DFT results

Y₅Ag₄Al (P4/mmm) by DFT (r2SCAN) → L* value 76, color coordinate a* 2, CIELAB yellow-blue coordinate b* 10, colour coordinate C* (CIELAB) 10
ScTi₂Al₅ (I4/mmm) by DFT (r2SCAN) → L* value 80, color coordinate a* -1, CIELAB yellow-blue coordinate b* 2, colour coordinate C* (CIELAB) 2
Mg₇Al₃ (C2/m) by DFT (r2SCAN) → L* value 94, color coordinate a* 0.00, CIELAB yellow-blue coordinate b* -1, colour coordinate C* (CIELAB) 1
Ir₆CuGa₅ (Cmmm) by DFT (r2SCAN) → L* value 74, color coordinate a* 2, CIELAB yellow-blue coordinate b* 2, colour coordinate C* (CIELAB) 3
Ca₂AgAl₄Si₃ (P-4m2) by DFT (r2SCAN) → L* value 78, color coordinate a* 2, CIELAB yellow-blue coordinate b* -4, colour coordinate C* (CIELAB) 5
Rb₃Pa₂H₂O₅ (I4/mmm) by DFT (r2SCAN) → L* value 39, color coordinate a* 0.00, CIELAB yellow-blue coordinate b* -2, colour coordinate C* (CIELAB) 2
PdPtCu₆ (P4/mmm) by DFT (r2SCAN) → L* value 83, color coordinate a* 2, CIELAB yellow-blue coordinate b* 5, colour coordinate C* (CIELAB) 6
CaCu₅P₂ (Immm) by DFT (r2SCAN) → L* value 64, color coordinate a* -5, CIELAB yellow-blue coordinate b* -9, colour coordinate C* (CIELAB) 10
La3Mg2In (P4/mmm) by DFT (r2SCAN) → L* value 80, color coordinate a* -1, CIELAB yellow-blue coordinate b* 0.00, colour coordinate C* (CIELAB) 1
HfCoNiGa (F-43m) by DFT (r2SCAN) → L* value 79, color coordinate a* -3, CIELAB yellow-blue coordinate b* 19, colour coordinate C* (CIELAB) 19
LaPd₂Al (P6₃/mmc) by DFT (r2SCAN) → L* value 72, color coordinate a* 6, CIELAB yellow-blue coordinate b* 7, colour coordinate C* (CIELAB) 9
Sr₂PtGe₃ (Pmm2) by DFT (r2SCAN) → L* value 73, color coordinate a* 1, CIELAB yellow-blue coordinate b* -1, colour coordinate C* (CIELAB) 2
Pd₅InS (P4/mmm) by DFT (r2SCAN) → L* value 80, color coordinate a* 2, CIELAB yellow-blue coordinate b* 1, colour coordinate C* (CIELAB) 2
Pd3B (P6322) by DFT (r2SCAN) → L* value 80, color coordinate a* 0.00, CIELAB yellow-blue coordinate b* 6, colour coordinate C* (CIELAB) 6
La3RhIr (C2/m) by DFT (r2SCAN) → L* value 73, color coordinate a* 1, CIELAB yellow-blue coordinate b* -2, colour coordinate C* (CIELAB) 3
TaZn (P4/mmm) by DFT (r2SCAN) → L* value 76, color coordinate a* 1, CIELAB yellow-blue coordinate b* 5, colour coordinate C* (CIELAB) 5
Nb₃PN (Cmcm) by DFT (r2SCAN) → L* value 79, color coordinate a* 1, CIELAB yellow-blue coordinate b* -1, colour coordinate C* (CIELAB) 1
Zr₂CoCu (Fm-3m) by DFT (r2SCAN) → L* value 73, color coordinate a* 3, CIELAB yellow-blue coordinate b* 5, colour coordinate C* (CIELAB) 5
inverse Heusler Mn₂NiAl by DFT (r2SCAN) → L* value 72, color coordinate a* 1, CIELAB yellow-blue coordinate b* -3, colour coordinate C* (CIELAB) 3
NdAgAs₂ (P4/nmm) by DFT (r2SCAN) → L* value 72, color coordinate a* 2, CIELAB yellow-blue coordinate b* 5, colour coordinate C* (CIELAB) 5
Y₄GaSn₃ (Pmm2) by DFT (r2SCAN) → L* value 72, color coordinate a* 0.00, CIELAB yellow-blue coordinate b* -1, colour coordinate C* (CIELAB) 1
Ag₅SnSe₆ (C2/m) by DFT (r2SCAN) → L* value 60, color coordinate a* 12, CIELAB yellow-blue coordinate b* 8, colour coordinate C* (CIELAB) 14
LaSi₃ (Cmcm) by DFT (r2SCAN) → L* value 80, color coordinate a* -1, CIELAB yellow-blue coordinate b* 4, colour coordinate C* (CIELAB) 4
RhPtGa4 (I41/amd) by DFT (r2SCAN) → L* value 84, color coordinate a* 10, CIELAB yellow-blue coordinate b* 23, colour coordinate C* (CIELAB) 25
NdPtSb (P63mc) by DFT (r2SCAN) → L* value 74, color coordinate a* 1, CIELAB yellow-blue coordinate b* 8, colour coordinate C* (CIELAB) 8
ZrTaPd₁₄ (P4/mmm) by DFT (r2SCAN) → L* value 83, color coordinate a* 0.00, CIELAB yellow-blue coordinate b* 3, colour coordinate C* (CIELAB) 3
Y₄Ru₃Pd (P4/mmm) by DFT (r2SCAN) → L* value 75, color coordinate a* 2, CIELAB yellow-blue coordinate b* 9, colour coordinate C* (CIELAB) 9
Y₂FeSi (Amm2) by DFT (r2SCAN) → L* value 76, color coordinate a* -5, CIELAB yellow-blue coordinate b* 2, colour coordinate C* (CIELAB) 5
SrCaZn₂ (Amm2) by DFT (r2SCAN) → L* value 85, color coordinate a* 0.00, CIELAB yellow-blue coordinate b* 7, colour coordinate C* (CIELAB) 7
Cu₈SeS₅ (F-43m) by DFT (r2SCAN) → L* value 47, color coordinate a* -15, CIELAB yellow-blue coordinate b* -15, colour coordinate C* (CIELAB) 21
MgZr₂Zn₆ (P6/mmm) by DFT (r2SCAN) → L* value 78, color coordinate a* 2, CIELAB yellow-blue coordinate b* 0.00, colour coordinate C* (CIELAB) 2
TiCr₄Al (F-43m) by DFT (r2SCAN) → L* value 85, color coordinate a* -5, CIELAB yellow-blue coordinate b* 7, colour coordinate C* (CIELAB) 8